Q: What does PBEsol ΔSCF on r2SCAN+rVV10 geometries give for a Hf atom (in Br2Hf; bonded to 2 Br, and to 3 O of the surface) of the adsorbed product of the step O-H* + O-HfBr3* → (O)2HfBr2* + HBr (earlier: HfBr4 binds at O-H and loses Br as HBr) on (-111)-oriented monoclinic HfO2 after surface hydroxylation (2.3 × 10¹⁴ terminal and 2.3 × 10¹⁴ bridging OH groups/cm²) (at a coverage of 0.76/nm²) (remark: its lab check passed, but had no case like this; the product may have lower forms; less sure for a transition metal in a compound)?
A: The Hf 4f7/2 binding energy shift relative to the substrate peak is -0.08 eV.

Task: estimate the PBEsol ΔSCF on r2SCAN+rVV10 geometries result for a Hf atom (bonded to 4 F, and to 2 O of the surface) of intact adsorbed HfF4 on amorphous SiO2 with 4.1 Si-CH3 per nm² (coverage 0.69 per nm²) (remark: not checked against measurements; one small patch, and a learned potential made the glass; less sure for a transition metal in a compound).
Answer: Hf 4f7/2 chemical shift referenced to the hafnium atom bonded to 4 F in the free HfF4 molecule -2.91 eV